Simulation summary

Ga₂AlAs₃ in Imm2, #44; PBE+D4; volume: 22.8 Å³/atom